Computed values

Q: What does r2SCAN on HSE06 geometries give for Os on Ti's site in tetragonal SrTiO3 (I4/mcm) (charge 0, spin 1, about C1 symmetry, nucleus: Os with 6 O at 1.93 to 2.00 Å, part of the defect and with the most spin) (remark: transition-metal guests' couplings missed their lab check; some of the distortion may be the host's own; the orbital term is left out, and may be large; the isotropic part lacks core polarization; in a test radical the isotropic part was over 25% off the all-electron value)?
A: The axial ¹⁸⁹Os hyperfine coupling b (A∥ = a + 2b) is 30.9 MHz.